DFT results

compound & case & method & remark & ΔE_sol for host + bixbyite Lu₂O₃ → Lu-doped host + monoclinic ZrO₂ [eV per Lu] \\
\hline
free-standing (001) slab of polar orthorhombic (Pca21) ZrO₂ with 6 cation layers & bulk polarization along c, 1×2 supercell (53 Å²) containing 2 Lu in place of Zr in the central layers and 1 O vacancy, with 2 OH⁻ bound to the positive termination and as many H⁺ to the negative & PBEsol on r2SCAN+rVV10 geometries & not checked against measurements; the doped film is only metastable; includes a rearrangement of a face & -0.093 \\